ωB97X-D3(BJ) run on gaseous Zr(OiPr)2, name: diisopropoxozirconium (remark: a ground state's spin is unsure) finished: Zr-O distance (center to ligand) = 1.900 Å, O-Zr-O angle = 124 degrees
B3LYP-D4/C-PCM run on first transition state for Zr–O bond cleavage in ZrF₃-OZr(OH)₃ (ZrO₂ cluster model) by H₃PO₄ in water, 3 further explicit waters, etchant at 1 mol/L, a path on which the metal first binds the new group; at this point: Zr-O forms finished: Zr-O distance (bond to the leaving group) = 1.937 Å, magnitude of the imaginary frequency = 94 cm-1, Zr-O distance (forming bond) = 3.016 Å, angle between the forming bond and the bond to the leaving group = 77 degrees
ωB97X-D3(BJ) run on gaseous Zr(OEt)4, name: tetraethoxozirconium finished: Zr-O distance (center to ligand) = 1.931 Å, smallest O-Zr-O angle = 109 degrees, largest O-Zr-O angle = 110 degrees
ωB97X-D3(BJ) run on gaseous Zr(OtBu)⁻, triplet, anion of: (tert-butoxo)zirconium finished: Zr-O distance = 1.960 Å
B3LYP-D4/C-PCM run on the first transition state in the aqueous cleavage of the Zr-O bond of ZrF3-OZr(OH)3 (a cluster model of ZrO2) by HF, 3 further explicit waters, etchant at 1 mol/L, a path on which the metal first binds the new group; at this point: Zr-F forms and H transfer finished: Zr-O distance (bond to the leaving group) = 2.166 Å, magnitude of the imaginary frequency = 87 cm-1, Zr-F distance (forming bond) = 3.200 Å, angle between the forming bond and the bond to the leaving group = 92 degrees